Calculated properties

At the HSE06 level, Sn substituting for Bi in Nb5Bi in C2/m (1 in 4) (remark: doubtful: it includes the strain energy of another functional's geometry) shows a substitution energy E_sub of -0.81 eV.
According to r2SCAN, an As-on-Ge substitution (As_Ge) (site 1 of 2) in iron aluminum germanide (Fe2AlGe) in Pm-3m (1 in 8) has a substitution energy E_sub of 0.03 eV.
According to r2SCAN, a Ru-on-Ti substitution (Ru_Ti) in TiAu4 intermetallic in C2/m (1 in 6) has a substitution energy E_sub of 2.86 eV.
According to r2SCAN, a Ni-on-Ag substitution (Ni_Ag) (site 3 of 5) in Ag5In3 intermetallic in P3m1 (1 in 20) has a substitution energy E_sub of 1.16 eV.
According to HSE06, a Tl-on-In substitution (Tl_In) (site 2 of 3) in indium gallium aluminum antimonide (In2GaAlSb4) in P-4m2 (1 in 8) has a substitution energy E_sub of 0.65 eV.
According to PBEsol, a Cu-on-Ru substitution (Cu_Ru) in YRu2GeP in I4mm (1 in 10) has a substitution energy E_sub of 1.31 eV.
At the rev-vdW-DF2 level, a Pb-on-Tl substitution (Pb_Tl) in thallium tantalum sulfide (Tl3TaS4) in I-43m (1 in 12) (remark: doubtful: it includes the strain energy of another functional's geometry) shows a substitution energy E_sub of 1.18 eV.
At the r2SCAN level, Cd substituting for Ag in AuAgF6 in P312 (1 in 6) shows a substitution energy E_sub of -2.56 eV.
At the PBEsol level, a Se-on-Br substitution (Se_Br) in Zn2PBr in P-4m2 (1 in 8) shows a substitution energy E_sub of 0.98 eV.
According to optB88-vdW, K substituting for Ba (6-fold site) in Ba2Ca2PBiO in I4mm (1 in 10) (remark: doubtful: it includes the strain energy of another functional's geometry) has a substitution energy E_sub of 1.33 eV.
According to LDA, S substituting for As in As2Te3 in P-1 (1 in 18) has a substitution energy E_sub of 0.75 eV.
According to PET-OMat-S (machine-learned potential), a Cd-on-Cu substitution (Cd_Cu) in copper chromium tantalum sulfide (Cu2Cr3TaS8) in P2/m (1 in 4) (remark: not the ground state) has a substitution energy E_sub of -0.21 eV.
At the r2SCAN level, an Ir-on-Si substitution (Ir_Si) in C40 chromium disilicide in P6222 (1 in 18) shows a substitution energy E_sub of 1.81 eV.
At the PBEsol level, In substituting for Zr in ZrSi2 in C2/c (1 in 10) shows a substitution energy E_sub of 5.08 eV.
According to vdW-DF2, a Nb-on-Ta substitution (Nb_Ta) in 1:2 ordered perovskite barium calcium tantalate (1 in 6) (remark: doubtful: it includes the strain energy of another functional's geometry) has a substitution energy E_sub of 0.57 eV.
According to r2SCAN+D3(BJ), a Se-on-Br substitution (Se_Br) in a sheet of Sc2O2ClBr (1 in 4) (remark: doubtful: it includes the strain energy of another functional's geometry) has a substitution energy E_sub of 2.69 eV.
At the PBEsol level, a Sn-on-In substitution (Sn_In) in gadolinium indium oxide (Gd3InO6) in Cmc21 (1 in 4) shows a substitution energy E_sub of 0.74 eV.
At the r2SCAN level, a Cd-on-Pd substitution (Cd_Pd) in palladium boride (Pd2B) in Pnnm (1 in 16) shows a substitution energy E_sub of 1.28 eV.
According to rVV10, a Sc-on-Hf substitution (Sc_Hf) (site 2 of 2) in Hf2Pt2S3Se5 in P3m1 (1 in 8) has a substitution energy E_sub of -0.40 eV.
According to TM, a Se-on-N substitution (Se_N) in AgCNS in Pnnm (1 in 8) (remark: doubtful: it includes the strain energy of another functional's geometry) has a substitution energy E_sub of 1.96 eV.
At the mBEEF level, a Fe-on-Mo substitution (Fe_Mo) in beta-molybdenum diboride (1 in 8) (remark: doubtful: it includes the strain energy of another functional's geometry) shows a substitution energy E_sub of 1.76 eV.
According to r2SCAN, an In-on-Zn substitution (In_Zn) (site 1 of 3) in Mg2Zn3Se2Te3 in Cm (1 in 9) has a substitution energy E_sub of 1.32 eV.
At the PBEsol level, a Ni-on-Au substitution (Ni_Au) in Au2Zn3 intermetallic in P-3m1 (1 in 18) shows a substitution energy E_sub of 0.28 eV.
At the rVV10 level, an As-on-Sb substitution (As_Sb) in Sb2Se2Te in R-3m (1 in 14) shows a substitution energy E_sub of 0.39 eV.
At the r2SCAN level, an Ag-on-Zn substitution (Ag_Zn) in TiFe4Zn intermetallic in F-43m (1 in 4) (remark: doubtful) shows a substitution energy E_sub of 0.44 eV.
At the HSE06 level, C substituting for P (8-fold site) in Sr3Cd2P4 in C2/m (1 in 16) (remark: doubtful: it includes the strain energy of another functional's geometry) shows a substitution energy E_sub of 3.92 eV.
According to MACE-MPA-0 (machine-learned potential), a Ni-on-Fe substitution (Ni_Fe) in FeRh6Pt intermetallic in P4/mmm (1 in 4) has a substitution energy E_sub of 0.33 eV.
According to r2SCAN, Au substituting for Mn in MnN in I4/mmm (1 in 16) has a substitution energy E_sub of 5.68 eV.
According to MACE-MPA-0+D3(BJ) (machine-learned potential), a Cu-on-Ti substitution (Cu_Ti) in baddeleyite-type titania in P21/c (1 in 8) has a substitution energy E_sub of 9.16 eV.
According to r2SCAN, Zn substituting for Pd in Nb2Pd4InGa in Pmmm (1 in 16) has a substitution energy E_sub of 0.87 eV.
According to PBEsol, a Bi-on-Se substitution (Bi_Se) in tin(II) selenide in I4/mmm (1 in 18) has a substitution energy E_sub of 1.27 eV.
At the PBEsol level, an Au-on-Ag substitution (Au_Ag) in Ag2HgSnS2Te2 in Fmm2 (1 in 8) shows a substitution energy E_sub of 0.28 eV.